Calculated properties

- decomposition of surface-bound (CH3)2NNH2 to surface-bound CH3N(CH2)NH2 and H on Ru(0001) with 2.0 coadsorbed CH2CHCHCH2 per nm², A = 1.02 nm²: r2SCAN+rVV10//rev-vdW-DF2 (remark: the same calculation in rev-vdW-DF2 missed its lab check on clean surfaces' barriers) E_TS − E_IS, with the adsorbed reactant as initial state 0.54 eV, ΔE_TS relative to the clean surface (gas-phase reference for both) 0.71 eV
- InGaZnO4 in the amorphous phase, In atom (bonded to 5 O; 3.83 Å from the defect) at an O vacancy holding two H (charge 0; as one H on metal and a hydroxyl; the missing O was bonded to 3 In; nearest metals In at 2.0 Å, In at 2.2 Å, In at 2.3 Å, Zn at 3.0 Å and In at 3.2 Å): DFT-r2SCAN (remark: not checked against measurements; a learned potential made the glass; includes a lasting rearrangement of the glass; with the core hole its sign may differ) initial-state In 1s binding energy relative to the average for indium in the defect-free film 0.32 eV, change in the atom's initial-state In 1s binding energy on introducing the defect 0.26 eV
- amorphous mixed oxide of indium, gallium and zinc in the atomic proportions 3:1:1, In atom (bonded to 5 O; 3.99 Å from the defect) at an O vacancy (charge 0; the missing O was bonded to 2 In, 1 Ga and 1 Zn; nearest metals Ga at 1.4 Å, In at 2.0 Å, In at 2.2 Å, Zn at 2.6 Å and Ga at 3.2 Å): DFT-r2SCAN (remark: such values missed their lab check, which had only other elements; a learned potential made the glass; it may ionize in a larger cell) ¹¹⁵In NQCC (C_Q) 217 MHz, EFG asymmetry parameter η 0.84
- amorphous In-Ga oxide (In:Ga = 1:2), In atom (bonded to 7 O; 3.45 Å from the defect) at an O vacancy holding two H (charge +2; as one H on metal and a hydroxyl; the missing O was bonded to 2 Ga; nearest metals Ga at 1.8 Å, Ga at 2.0 Å, Ga at 2.7 Å, In at 3.3 Å and In at 3.5 Å): LAK on r2SCAN geometries (remark: such values missed their lab check, which had only other elements; a learned potential made the glass) ¹¹⁵In NQCC (C_Q) -91 MHz
- (001)-oriented monoclinic HfO2 on amorphous SiO2, O vacancy (charge -1; spin moment 1 μB; 0.6 Å into the amorphous SiO2 from the interface; nearest its centre are Si at 1.3 Å, Hf at 2.0 Å and O at 2.3 Å) in a stack: PBEsol on HSE06 geometries (remark: atoms' shifts narrowly missed their lab check; one small model of the interface) initial-state O 1s BE shift due to the defect for the atom with the higher of 2 distinct values 3.1 Å from its center -0.24 eV, defect-induced initial-state Si 2p core-level shift for one atom 3.3 Å from the defect center -0.30 eV, defect-induced initial-state Hf 4f core-level shift for one atom 3.4 Å from the defect center -0.43 eV, defect-induced initial-state Si 2p binding-energy shift for one atom 3.5 Å from the defect center (lower-valued of 2 site types at that distance) -0.43 eV, initial-state Si 2p BE shift due to the defect for the atom with the higher of 2 distinct values 3.5 Å from its center -0.36 eV
- O interstitial in amorphous In-Ga-O (In:Ga = 2:1), site hosting a peroxide anion at net defect charge 0, cation–O distances 2.07 Å (Ga), 2.31 and 2.55 Å (both In) for one atom, 2.14 and 2.19 Å (both In) for the other: HISS (remark: a learned potential made the glass; not checked against measurements, and a related check on crystals missed; a single hole may be bound too weakly; one site in one model) effective Hubbard correlation energy U of the defect -1.10 eV
- As-vacancy defect near the interface of pseudomorphically strained Al0.25Ga0.75As on GaAs(001), 3.5 Å into the GaAs from interface 1, site bonded to 4 Ga: TASK (remark: one site in one model; the defect moves or rebonds away from this site; not converged with the cell's size; the same calculation in HSE06 missed its lab check) defect transition level (-1/-3) above E_V of GaAs 0.79 eV
- tetragonal BaTiO3 (space group P4mm), Rh on Ba's site: DFT-HSE06 (remark: the perfect host is probably unstable at 0 K) lowest stable charge state -1 e
- pristine β-Si3N4(10-10), Cl atom (bonded to Si of the surface) of reacted BCl3 (split into BCl2 (on N) and Cl (on Si)), coverage 0.76 × 10¹⁴ cm⁻²: HSE06 ΔSCF on r2SCAN+rVV10 geometries (remark: its lab check passed, but had no case like this; other products may be lower) Cl 2p3/2 binding energy (referenced to the vacuum level of the adsorbate-free surface, calibrated to one measured line) 205.29 eV
- clean Ir(111), N atom (bonded to C and Ta, and to Ir of the surface) of intact adsorbed Ta(NtBu)(NEt2)3, coverage 0.63 × 10¹⁴ cm⁻²: r2SCAN on r2SCAN+rVV10 geometries ground-state partial charge on N from Bader analysis -1.12 e, Bader charge on core-ionised N, counting the hole's positive charge -1.11 e, adsorbate Bader electron gain in the core-hole state (overstates charge transfer) 0.81
- hexagonal tantalum(III) nitride (TaN) (space group P-6m2), free-standing (0001) nanofilm (thickness 1.3 nm), 9 atomic layers thick, Ta-terminated top and bottom, top side covered with 6.7 ordered F adatoms per nm², current in the [11-20] direction at 300 K: RPBE on rescaled r2SCAN geometries (remark: not checked against measurements; a slightly lower magnetic state may exist) ballistic conductance per unit width 5.17 G₀/nm, area-normalized ballistic conductance 0.306 ×10¹⁵ S/m², (G_bal/A)/(G_bal/A)_bulk 7.40, σ/σ_bulk in the constant relaxation time approximation with τ = τ_bulk 6.14
- ordered Hf0.5Zr0.5O2 (space group Pc), hydrogen–magnesium complex (H_i–Mg_Hf), polar orthorhombic phase, Hf and Zr in alternate (001) planes, charge 0, spin 1/2, about C1 symmetry, nucleus: Hf with 7 O at 2.02 to 2.27 Å, 2.27 Å from the atom with the most spin: DD-PBE0 on HSE06 geometries (remark: this charge is never the stable one; the isotropic part lacks core polarization) isotropic component of the ¹⁷⁷Hf hyperfine tensor -14.6 MHz, ¹⁷⁷Hf anisotropic hyperfine parameter b (A∥ = a + 2b) -0.57 MHz